First-principles data

| Formula | Space group | Functional | Result |
|---|---|---|---|
| NbTi2Te | P4/mmm | r2SCAN | shortest Ti–Ti distance 2.85 Å; minimum Ti–Nb interatomic distance 2.87 Å; minimum Ti–Te interatomic distance 2.92 Å |
| Ir3Gd11Br15 | P63/m | r2SCAN+rVV10 | minimum Gd–Ir interatomic distance 2.68 Å; minimum Gd–Br interatomic distance 2.88 Å |
| Ir4MgCa | F-43m | r2SCAN | shortest Ir–Ir distance 2.62 Å; minimum Ca–Ir interatomic distance 3.08 Å; minimum Mg–Ir interatomic distance 3.08 Å |
| Zn4Au7Ni | P-1 | r2SCAN | minimum Ni–Zn interatomic distance 2.47 Å; minimum Ni–Au interatomic distance 2.60 Å; minimum Au–Zn interatomic distance 2.61 Å |
| Bi3Sn2Au3 | Cmcm | r2SCAN+rVV10 | minimum Au–Sn interatomic distance 2.74 Å; minimum Au–Bi interatomic distance 3.07 Å |
| Cr8FeMg3O16 | P1 | r2SCAN+U | minimum Mg–O interatomic distance 1.96 Å; minimum Cr–O interatomic distance 1.99 Å; minimum Fe–O interatomic distance 1.99 Å |
| Co2TiSc2 | Immm | r2SCAN | shortest Co–Co distance 2.29 Å; minimum Ti–Co interatomic distance 2.39 Å; minimum Sc–Co interatomic distance 2.77 Å |
| Nb14MoGa | P4/mmm | r2SCAN | minimum Nb–Mo interatomic distance 2.81 Å; shortest Nb–Nb distance 2.82 Å; minimum Nb–Ga interatomic distance 2.86 Å |
| Pd3SrP | Cm | r2SCAN | minimum Pd–P interatomic distance 2.31 Å; minimum Sr–Pd interatomic distance 3.06 Å |
| CsZnPO4 | Pnma | r2SCAN | minimum P–O interatomic distance 1.52 Å; minimum Zn–O interatomic distance 1.91 Å; minimum Cs–O interatomic distance 3.14 Å |
| C10H9F3N2O | P21 | r2SCAN+rVV10 | minimum C–O interatomic distance 1.41 Å |
| AuPd2F11 | Ibam | r2SCAN+rVV10 | minimum Pd–F interatomic distance 1.84 Å; minimum Au–F interatomic distance 1.96 Å |
| SiOCl2 | P-1 | r2SCAN+rVV10 | minimum Si–O interatomic distance 1.60 Å; minimum Si–Cl interatomic distance 2.01 Å |
| La5In3 | I4/mcm | r2SCAN | shortest In–In distance 3.15 Å; shortest La–La distance 3.15 Å; minimum La–In interatomic distance 3.33 Å |
| In3Pt2IrMg3 | P-62m | r2SCAN | minimum Ir–In interatomic distance 2.71 Å; minimum Pt–In interatomic distance 2.75 Å; minimum Mg–Pt interatomic distance 2.88 Å |
| MgNbRu2 | P4/mmm | r2SCAN | minimum Nb–Ru interatomic distance 2.67 Å; minimum Mg–Ru interatomic distance 2.75 Å |
| TbCsGeS4 | P21 | r2SCAN+rVV10 | minimum Ge–S interatomic distance 2.18 Å; minimum Tb–S interatomic distance 2.78 Å; minimum Cs–S interatomic distance 3.42 Å |
| V2FeS4 | P1 | r2SCAN | minimum Fe–S interatomic distance 2.29 Å; minimum V–S interatomic distance 2.33 Å |
| Sn4AgMg3Sr2 | P-4m2 | r2SCAN | minimum Mg–Sn interatomic distance 2.76 Å; minimum Ag–Sn interatomic distance 2.88 Å; minimum Sr–Sn interatomic distance 3.56 Å |
| Sc2MgPd4Ga | R-3m | r2SCAN | minimum Sc–Pd interatomic distance 2.71 Å; minimum Pd–Ga interatomic distance 2.74 Å; minimum Mg–Pd interatomic distance 2.78 Å |
| C7H8N2O3S | P-1 | r2SCAN+rVV10 | minimum H–N interatomic distance 1.02 Å; minimum C–H interatomic distance 1.08 Å; minimum C–O interatomic distance 1.22 Å; minimum C–N interatomic distance 1.31 Å; shortest C–C distance 1.34 Å; minimum C–S interatomic distance 1.72 Å |
| BiPt9Y2 | P4/mmm | r2SCAN | shortest Pt–Pt distance 2.88 Å; minimum Y–Pt interatomic distance 2.88 Å; minimum Pt–Bi interatomic distance 2.90 Å |
| Pa2MnNa2Se6 | C2/m | r2SCAN+rVV10 | minimum Mn–Se interatomic distance 2.73 Å; minimum Pa–Se interatomic distance 2.85 Å; minimum Na–Se interatomic distance 2.98 Å |
| ordered Mg2Ge0.5Si0.5 | R-3m | r2SCAN | minimum Mg–Si interatomic distance 2.74 Å; minimum Mg–Ge interatomic distance 2.75 Å |
| InICl2 | C2/m | r2SCAN+rVV10 | minimum In–Cl interatomic distance 2.55 Å; minimum In–I interatomic distance 2.87 Å |
| K3ErSi3O10H2 | Pnma | r2SCAN | minimum H–O interatomic distance 1.00 Å; minimum Si–O interatomic distance 1.59 Å; minimum Er–O interatomic distance 2.19 Å; minimum K–O interatomic distance 2.65 Å |
| AlZn4Pt3Sr2 | P-4m2 | r2SCAN | minimum Pt–Zn interatomic distance 2.57 Å; minimum Zn–Al interatomic distance 2.61 Å; minimum Sr–Pt interatomic distance 3.18 Å |
| CuCdAsO5H | Pnma | r2SCAN+U | minimum H–O interatomic distance 0.99 Å; minimum As–O interatomic distance 1.68 Å; minimum Cu–O interatomic distance 1.90 Å; minimum Cd–O interatomic distance 2.24 Å |
| InHfS2 | P3m1 | r2SCAN+rVV10 | minimum Hf–S interatomic distance 2.53 Å; minimum In–S interatomic distance 2.86 Å |
| InTl2I3 | Immm | r2SCAN+rVV10 | minimum In–I interatomic distance 3.45 Å; minimum Tl–I interatomic distance 3.47 Å |
| Pt2FeV | P4/mmm | r2SCAN | minimum Fe–Pt interatomic distance 2.71 Å; minimum V–Pt interatomic distance 2.71 Å |
| LaSCl (lanthanum sulfochloride) | P4/nmm | r2SCAN+rVV10 | minimum La–S interatomic distance 2.85 Å; minimum La–Cl interatomic distance 3.11 Å |